PBEsol gives triclinic Nb3VO10 in P1, no. 1 a heat of formation of -2.6 eV atom⁻¹.

PBEsol predicts that a neutral Cu interstitial in triclinic Sn2Si5CGe6 in P1, no. 1 (28-atom supercell) (remark: doubtful) has a total magnetic moment per cell of 0.194 μ_B and a largest on-site spin moment of 0.018 μ_B.

r2SCAN gives Sc replacing Pt in Cu3Au-type VPt3 (1 out of 24) an average DOS within approximately ±0.4 eV of the Fermi level of 0.823 states/eV per atom, a degree of spin polarisation around EF of 69.12 %, a total magnetic moment per cell of 12.61 μ_B and a largest on-site spin moment of 1.769 μ_B.

PBEsol gives monoclinic Cd3S2Te in C2/c, no. 15 a volume of 22 Å³ per atom.

r2SCAN gives orthorhombic Ag2Cd4InGaSe8 in Amm2, no. 38 an electron effective mass m* of 0.09 m_0.

HSE06 predicts that Pb replacing In in a sheet of InGaSeTe (1 out of 9) (remark: doubtful: it includes the strain energy of another functional's geometry) has a ΔE_sub of 1.2 eV.

WC predicts that the (100) surface of LaPd4Sn2 in P42/mnm (8.0 Å film) has an electron work function of 3.7 eV.

MGGAC predicts that orthorhombic WRu6Al5 (010) in Cmmm, no. 65 (d_slab = 19.0 Å) has an electron work function of 4.8 eV.

LDA gives monoclinic CdSnGe2O6 (001) in C2/c, no. 15 (d_slab = 5.3 Å) a calculated E_gap of 2.2 eV.

PBEsol gives Mn replacing Co in tetragonal TiRhCoIn in I-4m2, no. 119 (1 out of 8) a ΔE_sub of 0.4 eV.

HSE06 gives trigonal La2Au6Al (11-20) in P-3m1, no. 164 (d_slab = 9.4 Å) an electron work function of 4.1 eV.

HSE06 gives Sn replacing Si in full-Heusler Co2FeSi (1 out of 8) a ΔE_sub of 1.7 eV.

PBEsol predicts that Fe replacing Sn in chalcopyrite zinc tin arsenide in I-42d, no. 122 (1 out of 10) (remark: doubtful: the moment doesn't fit the electron count, so bands are partly filled on this k-mesh) has a total magnetic moment per cell of 3.75 μ_B and a largest on-site spin moment of 2.826 μ_B.

HSE06 predicts that orthorhombic LaFeSi2 (100) in Cmcm, no. 63 (d_slab = 4.1 Å) has a calculated E_gap of 0.0 eV.

r2SCAN predicts that a neutral vacancy on the F sublattice in monoclinic Rb2OsO2F4 in C2/m, no. 12 (36-atom supercell) has a total magnetic moment per cell of 1 μ_B and a largest on-site spin moment of 0.389 μ_B.

r2SCAN predicts that Cr replacing Ni (4-fold site) in hexagonal Ni2Mo3O8 in P6_3mc, no. 186 (1 out of 4) (remark: doubtful: the moment doesn't fit the electron count, so bands are partly filled on this k-mesh) has a total magnetic moment per cell of 9.851 μ_B and a largest on-site spin moment of 2.905 μ_B.